With PET-OMat-S (machine-learned potential), we obtain for a neutral gallium vacancy defect in Ga1 In1 N2 [R3m, no. 160] (pure-element reservoirs, 28-atom supercell) an E_f of 6.6 eV.
With PBE, we obtain for a 2D slab of Mo1 Te4 W1 [Pmma, no. 51] (1-layer) (remark: doubtful: it includes the strain energy of another functional's geometry) a ΔHf of -0.2 eV atom⁻¹.
With PBE, we obtain for rock-salt scandium antimonide(001) [Fm-3m, no. 225] (t_film = 14.7 Å) an electronic DOS in a window of about ±0.2 eV centered on the Fermi energy of 0.157 states/eV per atom.
With PBEsol, we obtain for Pd4 S4 Se3 Te1 [P1, no. 1] a volumetric mass density of 6.303 g/cm3, a mean nearest-neighbor separation of 2.305 Å, a unit-cell parameter a of 5.688 Å, a b of 5.782 Å, a c-axis length of 7.358 Å and an average distance between Se and its 3 nearest neighbours of 2.390 Å.
In the lab, Al2O3 (phase not stated) shows a mean surface energy of 0.9 J/m². With MACE-MPA-0 (machine-learned potential), we obtain for the (100) surface of θ-Al2O3 [C2/m] (5.7 Å film) a surface energy per unit area of 0.6 J/m².
With LDA, we obtain for marcasite-type osmium diantimonide(100) (t_film = 8.9 Å) a work function Φ of 4.7 eV.
Calculations on a neutral germanium vacancy defect (site 1 of 2) in Ge5 N8 Si1 [I-4, no. 82] (28-atom supercell) with PBE yield a computed largest eigenvalue gap in the neighborhood of the Fermi level of 1.328 eV and a computed energy separation between the highest filled and lowest empty states of 0.039 eV.
Calculations on the (111) surface of VPt3 [Pm-3m] (6.8 Å film) with LDA (remark: doubtful: it includes the strain energy of another functional's geometry) yield a surface energy per unit area of 2.2 J/m².